DFT results

compound & symmetry & system & functional & remark & result & experiment \\
\hline
MnBi (manganese bismuth) & P6₃/mmc, No. 194 & +2.4% biaxial strain in the (0001) plane & rVV10 & - & total magnetic moment per atom 1.75 μB/atom & unstrained MnBi (NiAs type, low-temperature phase, P63/mmc): saturation moment per atom = 1.92 μB \\
Co₄NiSi₁₀ & Immm, No. 71 & - & r2SCAN & - & density of states within about 0.4 eV of the Fermi energy 0.272 states/eV per atom & - \\
Ti₂Ta₂Si₃Ge & Pmm2, No. 25 & +3.6% biaxial strain in the (001) plane & r2SCAN & - & theoretical band gap 0.00 eV & - \\
CdZnSnO₄ & Imma, No. 74 & - & PBE & - & theoretical band gap 0.23 eV & - \\
WCu & P4/mmm, No. 123 & - & PBEsol & - & lowest ω_opt(Γ) (< 0 if imaginary) 155.1 cm^-1 & - \\
ScSbSeTe₂ & - & two-dimensional (2D) nanosheet & MACE-MPA-0 (machine-learned potential) & without LO-TO splitting & highest optical phonon frequency at Γ 232 cm^-1 & - \\
vacancy-ordered double perovskite rubidium hexachlorostannate & - & - & PET-OMAD-S (machine-learned potential) & - & heat of formation -1.54 eV atom⁻¹ & formation enthalpy = -1529 kJ/mol, or -1.761 eV/atom (single crystal, 298 K) \\
BaSrTi₂O₆ (BST50) & I4mm, No. 107 & -1% uniaxial strain along [100] & PBEsol & - & me* 0.57 m_e & - \\
Ni₂OTe & P2₁/m, No. 11 & - & PBE+U & - & total magnetic moment per atom 0.14 μB/atom & - \\
CaSrSn₂O₆ & Fm3̄m, No. 225 & - & rigid-ion Morse (force field) & - & cell volume per atom 13.2 Å^3/atom & - \\
Cs4ZnCl6 & Im-3m & at 4.5 GPa & PBE & - & theoretical band gap 3.96 eV & - \\
GeSi3O8 & C2 & -2% uniaxial strain along [001] & B3LYP & - & theoretical band gap 6.94 eV & - \\
CrTiHfN₃ & I4mm, No. 107 & - & PBE & - & density of states within about 0.2 eV of the Fermi energy 0.361 states/eV per atom; spin polarization near EF -9.62 %; largest local magnetic moment (spin contribution) 2.141 μ_B & - \\
HfZrCoP & P2₁/m, No. 11 & -0.75% uniaxial strain along [100] & PBE & - & density of states within about 0.2 eV of the Fermi energy 0.801 states/eV per atom; strain-induced change in total energy 0.708 meV/atom; uniaxial normal stress (compression negative) -1.676 GPa & - \\
W₂BSi & P6̄m2, No. 187 & on the lattice of W2CSi & revPBE & - & density of states within about 0.2 eV of the Fermi energy 0.700 states/eV per atom; average band velocity magnitude at EF 3.486 10⁵ m/s & - \\
GeBiSbSe4 & R3m & - & SCAN & doubtful: it includes the strain energy of another functional's geometry & heat of formation -0.22 eV atom⁻¹ & - \\